We ran DFT (PBEsol) on the band of the antisymmetric Si-O stretch of O bonded to C and Si (mixed with the skeletal bend at Si bonded to C, two O and Si; one mode per cell) at the reacting site after the step Si-H* + Si(nPr)(OMe)3 → Si-Si(nPr)(OMe)2* + MeOH on Si(100)-(2×1):H with one H bonded to each Si of every dimer (in-plane cell area of 1.2 nm²) (remark: the product may have lower forms) and found that its harmonic frequency is 792 cm-1.
When the band of the antisymmetric Si-O stretch of O bonded to two Si (the highest in wavenumber of 3 such; one mode per cell) on silylated amorphous SiO2 at coverages of 2.1 nm⁻² for OSi(CH3)3 and 2.1 nm⁻² for OH (in-plane cell area of 1.5 nm²) is calculated with DFT (PBEsol) (remark: such values missed their lab check in r2SCAN+rVV10; one small patch, and a learned potential made the glass), the harmonic frequency is 1092 cm-1.